Computed values

| compound | case | functional | remark | lowest-formation-energy charge state across the whole amorphous InGaZnO4 band gap [e] |
|---|---|---|---|---|
| Si on Ga's site near the interface of amorphous SiO2 on amorphous InGaZnO4 (model 2) | 4.2 Å into the amorphous InGaZnO4 from interface 1 | HISS | one site in one model; shallow levels aren't counted | 1 |